Simulation summary

A pair made of a substitutional S impurity at the O site and a substitutional N impurity at the O site in monoclinic hafnium oxide (#14) (charge 0, spin 1/2, on the O site with 4 Hf at a mean 2.20 Å and the O site with 3 Hf at a mean 2.08 Å, about C1 symmetry, nucleus: O with 3 Hf at 2.02 to 2.23 Å, 4.86 Å from the atom with the most spin) was studied in r²SCAN on HSE06 geometries (remark: this charge is never the stable one; in a test radical the isotropic part was over 25% off the all-electron value), where its a_iso(¹⁷O) equals -7.64 MHz and its ¹⁷O dipolar hyperfine coupling T (A∥ = a_iso + 2T) equals -4.90 MHz.

Within hybrid DFT (HSE06), Cl on O's site next to Nb on Zr's site in monoclinic ZrO2 (P21/c) (charge 0, spin 1, on the O site with 3 Zr at a mean 2.09 Å, about C1 symmetry, nucleus: O with 2 Zr at 2.04 to 2.08 Å and 1 Nb at 2.16 Å, 2.16 Å from the atom with the most spin) is found to have an a_iso(¹⁷O) of 2.44 MHz, a ¹⁷O dipolar hyperfine coupling T (A∥ = a_iso + 2T) of -1.40 MHz, a ¹⁷O CQ of -1.91 MHz, a quadrupolar asymmetry parameter ηQ of 0.59, an integrated spin magnetization in the atom's Voronoi volume of 0.057 electrons and a s-projected spin magnetization within the atom's PAW sphere of -0.001 electrons.

A pair made of a substitutional Al impurity at the Y site and a substitutional Al impurity at the Y site in cubic yttrium oxide (#206) (charge -1, spin 1/2, on the Y site with 6 O at a mean 2.28 Å and the Y site with 6 O at a mean 2.28 Å, about C1 symmetry, nucleus: O with 4 Y at 2.23 to 2.35 Å, 4.47 Å from the atom with the most spin) was studied in PBEsol on HSE06 geometries, where its a_iso(¹⁷O) equals -13.0 MHz, its ¹⁷O dipolar hyperfine coupling T (A∥ = a_iso + 2T) equals -2.93 MHz, its ¹⁷O CQ equals -1.05 MHz and its integrated spin magnetization in the atom's Voronoi volume equals 0.058 electrons.

F on O's site next to F on O's site in α-Al2O3 (R-3c) (charge -1, spin 1/2, about C1 symmetry, nucleus: O with 4 Al at 1.84 to 2.07 Å, 2.98 Å from the atom with the most spin) was studied in r²SCAN on HSE06 geometries (remark: this charge is never the stable one; in a test radical the isotropic part was over 25% off the all-electron value), where its a_iso(¹⁷O) equals -74.5 MHz and its ¹⁷O dipolar hyperfine coupling T (A∥ = a_iso + 2T) equals -8.94 MHz.

Within DD-PBE0 on HSE06 geometries, a pair made of a substitutional C impurity at the O site and a substitutional Al impurity at the Hf site in HZO (#7) (polar orthorhombic phase, Hf and Zr in alternate (001) planes, charge 0, spin 1/2, on the O site with 2 Hf and 1 Zr at a mean 2.11 Å, about C1 symmetry, nucleus: O with 2 Zr at 2.03 to 2.15 Å and 1 Hf at 2.07 Å, 2.74 Å from the atom with the most spin) is found to have an a_iso(¹⁷O) of -10.5 MHz, a ¹⁷O dipolar hyperfine coupling T (A∥ = a_iso + 2T) of -4.52 MHz, a ¹⁷O CQ of 1.41 MHz and an integrated spin magnetization in the atom's Voronoi volume of 0.030 electrons.

A pair made of a substitutional N impurity at the O site and a substitutional Mg impurity at the Ga site in β-gallium oxide (#12) (charge +3, spin 1/2, on the O site with 3 Ga at a mean 1.91 Å and the Ga site with 6 O at a mean 2.00 Å, about C1 symmetry, nucleus: O with 1 N at 1.34 Å, 1 Ga at 1.98 Å and 1 Mg at 2.17 Å, 1.34 Å from the atom with the most spin) was studied in PBEsol on HSE06 geometries, where its a_iso(¹⁷O) equals -15.1 MHz, its ¹⁷O dipolar hyperfine coupling T (A∥ = a_iso + 2T) equals -26.7 MHz, its ¹⁷O CQ equals -11.6 MHz and its integrated spin magnetization in the atom's Voronoi volume equals 0.153 electrons.

A pair made of a substitutional Ti impurity at the Hf site and a substitutional Al impurity at the Si site in zircon-type hafnium silicate (charge +2, spin 3/2, about C1 symmetry, nucleus: O with 1 Al at 1.79 Å and 1 Ti at 1.97 Å, 2.81 Å from the atom with the most spin) was studied in DD-PBE0 on HSE06 geometries, where its a_iso(¹⁷O) equals -25.2 MHz, its ¹⁷O dipolar hyperfine coupling T (A∥ = a_iso + 2T) equals -33.2 MHz, its ¹⁷O CQ equals -10.1 MHz and its integrated spin magnetization in the atom's Voronoi volume equals 0.707 electrons.

The K interstitial in alpha-quartz silica (charge 0, spin 1/2, about C1 symmetry, nucleus: O with 2 Si at 1.59 to 1.72 Å and 1 K at 2.46 Å, 1.72 Å from the atom with the most spin) was studied in r²SCAN on HSE06 geometries (remark: this charge is never the stable one; in a test radical the isotropic part was over 25% off the all-electron value), where its a_iso(¹⁷O) equals -26.4 MHz and its ¹⁷O dipolar hyperfine coupling T (A∥ = a_iso + 2T) equals -2.59 MHz.

Within r²SCAN on HSE06 geometries, a pair made of the H interstitial and a substitutional Al impurity at the Ti site in tetragonal strontium titanate (#140) (charge +1, spin 1/2, about C1 symmetry, nucleus: O with 2 Ti at 1.93 to 2.00 Å and 2 Sr at 2.65 to 2.66 Å, 2.8 Å from the atom with the most spin) (remark: some of the distortion may be the host's own; in a test radical the isotropic part was over 25% off the all-electron value) is found to have an a_iso(¹⁷O) of -9.57 MHz and a ¹⁷O dipolar hyperfine coupling T (A∥ = a_iso + 2T) of -7.74 MHz.

Within PBEsol on HSE06 geometries, a substitutional vanadium impurity at the Mg site in magnesium oxide (charge 0, spin 3/2, about Oh symmetry, nucleus: O with 5 Mg at 2.08 to 2.11 Å and 1 V at 2.14 Å, 2.14 Å from the atom with the most spin, mean of 6 alike) is found to have an a_iso(¹⁷O) of 1.72 MHz, a ¹⁷O dipolar hyperfine coupling T (A∥ = a_iso + 2T) of 1.20 MHz, a ¹⁷O CQ of -0.91 MHz and an integrated spin magnetization in the atom's Voronoi volume of 0.052 electrons.

Within hybrid DFT (HSE06), a substitutional Re impurity at the Zn site in zinc oxide (charge +3, spin 1, about C3v symmetry, nucleus: O with 3 Zn at 1.98 to 1.99 Å and 1 Re at 2.10 Å, 2.1 Å from the atom with the most spin) is found to have an a_iso(¹⁷O) of 2.36 MHz, a ¹⁷O dipolar hyperfine coupling T (A∥ = a_iso + 2T) of 1.81 MHz, a ¹⁷O CQ of -1.27 MHz, a quadrupolar asymmetry parameter ηQ of 0.00, an integrated spin magnetization in the atom's Voronoi volume of 0.037 electrons and a s-projected spin magnetization within the atom's PAW sphere of -0.001 electrons.